compound & symmetry & theory & modulus of elasticity in shear [GPa] & Young's modulus (Y) [GPa] & transverse contraction ratio & mass density [g/cm^3] & hydrostatic bulk modulus [GPa] & A$_{U}$ \\
\hline
BaSr4Fe5O15 & P4/mmm & r2SCAN+U & 100 & 250 & 0.24 & 5.76 & 161 & 0.08 \\
rhombohedral Tm$_{6}$UO$_{12}$ & R$\bar{3}$ & r2SCAN & 66.3 & 175 & 0.32 & 9.44 & 158 & 0.68 \\